First-principles data

r²SCAN predicts that ordered Ta₀.₅Nb₀.₅P (space group Pmc2₁) has a near-Fermi-level density of states (DOS, window half-width ≈ 0.2 eV) of 0.368 states/eV per atom.
DFT-LDA predicts that SrAu₄P₂ (space group R3̄m) has a near-Fermi-level density of states (DOS, window half-width ≈ 0.2 eV) of 0.226 states/eV per atom.
GGA-PBEsol gives CaCoNiAs2 (space group I-4m2) (-1% biaxial strain in the (110) plane) a near-Fermi-level density of states (DOS, window half-width ≈ 0.2 eV) of 0.768 states/eV per atom, a spin polarization near EF of -29.35 %, a largest local magnetic moment (spin contribution) of 0.579 μ_B, a strain energy of 0.855 meV atom⁻¹ and an average in-plane stress (tensile positive) of -0.924 GPa.
GGA-PBE gives TaHfPb₂O₆ (space group P4/mmm) (biaxial ε∥ = +1%, (001) plane) a near-Fermi-level density of states (DOS, window half-width ≈ 0.2 eV) of 0.330 states/eV per atom.
AM05 gives L10 GaMn (pressure: 9 GPa) a near-Fermi-level density of states (DOS, window half-width ≈ 0.2 eV) of 0.476 states/eV per atom, a ⟨vF⟩ of 5.111 10⁵ m/s, a spin polarization near EF of -27.11 % and a largest local magnetic moment (spin contribution) of 2.410 μ_B.
r²SCAN gives GaPtMn (space group F4̄3m) (constrained to the MnPtSb lattice) a near-Fermi-level density of states (DOS, window half-width ≈ 0.2 eV) of 0.622 states/eV per atom, a ⟨vF⟩ of 5.701 10⁵ m/s, a spin polarization near EF of -34.35 % and a largest local magnetic moment (spin contribution) of 4.241 μ_B.
GGA-PBEsol predicts that Sn₂Au₂CuMn₃ (space group Amm2) has a near-Fermi-level density of states (DOS, window half-width ≈ 0.2 eV) of 0.749 states/eV per atom, a spin polarization near EF of -35.02 % and a largest local magnetic moment (spin contribution) of 3.246 μ_B.
DFT-LDA gives CdSnSSe (space group Pm) (constrained to the SnGeSSe lattice) a near-Fermi-level density of states (DOS, window half-width ≈ 0.2 eV) of 0.083 states/eV per atom.